First-principles data

K2NiF4-type SrLaCoO4 [No. 107] by GW (G0W0 from r²SCAN) -> quasiparticle renormalization factor Z at the VBM 0.67, CBM quasiparticle weight Z 0.69